DFT results

According to r2SCAN+rVV10//rev-vdW-DF2, decomposition of adsorbed CH2NCH to adsorbed CH2 and adsorbed HCN on Hf/N-terminated HfN(100) (remark: not checked against measurements; the program warned about an electronic state) has a reaction energy (each species adsorbed separately) of -0.41 eV.

According to rev-vdW-DF2, the dissociation of adsorbed CH2N into adsorbed HCN and H on Ru(0001) (remark: not checked against measurements) has a reaction energy (each species adsorbed separately) of 0.12 eV.

At the optB88-vdW//r2SCAN+rVV10 level, the reaction H2 → H* + H* (opening one of the surface's Si-Si bonds) on Si(100)-(2×1), with one H on each dimer atom (1.18 nm² cell) (remark: not checked against measurements) shows a reaction energy (from the separated reactants to the adsorbed products) of -0.25 eV.

According to r2SCAN+rVV10, the reaction MoCl5 → MoCl4* + Cl* on pristine amorphous Al2O3 (simulation cell cross-section 1.11 nm²) (remark: not checked against measurements; one patch of a glass that a learned potential made) has a reaction energy (from the separated reactants to the adsorbed products) of -3.22 eV.

According to r2SCAN+rVV10, the reaction N-H* + HfCl4 → N-HfCl3* + HCl at a full inhibitor layer of butanoic acid (bound by nPrCOOH + NH2* → C4H7O2* + NH3; 4.3 per nm²) on non-crystalline Si3N4 with 4.3 surface NH2 and 4.3 surface NH per square nanometer (simulation cell cross-section 1.16 nm²) (remark: not checked against measurements; its edge-sharing tetrahedra may be unusually reactive; one patch of a glass that a learned potential made; the slab has a lower form) has a reaction energy (from the separated reactants to the separated products) of -0.09 eV.

At the optB88-vdW//r2SCAN+rVV10 level, the reaction HexSH → C6H13S* + H* (by S-H scission; HexSH = hexanethiol) on clean copper (111) surface (simulation cell cross-section 0.88 nm²) (remark: not checked against measurements) shows a reaction energy (from the separated reactants to the adsorbed products, with the surface annealed) of -1.67 eV.

According to rev-vdW-DF2//r2SCAN+rVV10, the reaction RuCp2 → C10H9Ru* + H* (by C-H scission; RuCp2 = bis(cyclopentadienyl)ruthenium) on clean molybdenum (110) surface (simulation cell cross-section 1.12 nm²) (remark: not checked against measurements) has a reaction energy (from the separated reactants to the adsorbed products) of -3.92 eV.

At the rev-vdW-DF2 on r2SCAN+rVV10 geometries level, the reaction B-O + H2O → B-OH + H-O of one molecule with one B-O bond in BPSG with an atomic ratio B:P:Si = 3:2:14 (modeled as Si28B6P4O75) (local environment of one typical 1.37 Å bond: 3 O around the attacked B, 1 B and 1 Si around the departing O, with a 138° bond angle at the latter) (remark: the same calculation in r2SCAN+rVV10 missed its lab check on reaction energies; the glass is a bond-switching model) shows a reaction energy (from the free gas and the empty glass, negative if favourable) of -0.13 eV.

According to ωB97M-V//r2SCAN+rVV10, the reaction OH* + ethanedithiol → C2H5S2* + H2O (ethanedithiol = 1,2-ethanedithiol) on non-crystalline HfO2 with 6.7 surface OH groups per square nanometer (simulation cell cross-section 1.19 nm²) (remark: not checked against measurements; one patch of a glass that a learned potential made; the product isn't quite the equation's) has a reaction energy (from the separated reactants to the adsorbed products) of -0.56 eV and a reaction energy (from the separated reactants to the separated products) of -0.25 eV.

At the r2SCAN+rVV10//rev-vdW-DF2 level, the reaction CH3CH2CHC* → CH3CHCHC* + H* on Si-terminated Mo3Si(110) (remark: not checked against measurements) shows a reaction energy (each species adsorbed separately) of 0.18 eV.

According to r2SCAN+rVV10, the reaction O-H* + AlCl3 → O-AlCl2* + HCl (first ligand exchange) on hydroxylated wurtzite ZnO(0001) with 5.6×10¹⁴ cm⁻² bridging OH groups (periodic surface cell, 1.08 nm²) (remark: not checked against measurements; the polar slab has an unscreened field) has a reaction energy (from the separated reactants to the separated products) of -2.20 eV, a reaction energy (from the separated reactants to the separated products, at the best site found) of -2.29 eV, a reaction energy (from the separated reactants to the adsorbed products, before desorption) of -2.67 eV and a desorption energy of the gaseous product of 0.48 eV.

At the RPBE//rev-vdW-DF2 level, the elementary step CH3CHCH* → CH3CHC* + H* at the Al/Co-terminated (110) surface of CoAl (remark: not checked against measurements) shows a reaction energy (each species adsorbed separately) of -0.44 eV.